Simulation summary

Q: What does transition-state theory on r2SCAN+rVV10 give for bis(cyclopentadienyl)dimethylhafnium adsorbed on a full inhibitor layer of butylphosphonic acid (bound by BuPO3H2 → PC4H10O3* + ½ H2; 5.4 per nm²), less one molecule per cell, on bare W(110) (1.48 nm² cell) (remark: not checked against measurements; its electronic state is in doubt; the reference layer relaxed to a lower form; with estimated vibrations)?
A: The log10 of the rate coefficient for molecular desorption in s⁻¹ at 150 °C is 12.7.

Q: What does transition-state theory on r2SCAN+rVV10 give for H2 adsorbed on a full inhibitor layer of butanethiol (bound by BuSH + OH* → C4H9S* + H2O; 3.3 per nm²) on amorphous HfO2 with 6.7×10¹⁴ OH/cm² (1.19 nm² cell) (remark: this method missed its lab check on layers' densities and losses; one patch of a glass that a learned potential made)?
A: The log10 of the rate coefficient for molecular desorption in s⁻¹ at 450 °C is 13.2.